AsO<sub>10</sub>SbTa<sub>2</sub> [P-4, no. 81] by WC (remark: doubtful: it includes the strain energy of another functional's geometry) → alloy formation enthalpy from the P4/n parent compounds TaAsO<sub>5</sub> and TaSbO<sub>5</sub> 18.08 meV atom⁻¹